{"formula": "Ga7AlAs8", "sg": "F-43m", "case": "Zn on Ga's site, an ordered alloy, on the 24g site with 4 As neighbours at a mean 2.46 Å", "xc": "DD-RSH-CAM", "nearest-neighbor Zn-As distance (charge state -1) [Å]": 2.45, "magnitude of the Zn displacement from its lattice site for defect charge -1 [Å]": 0.01}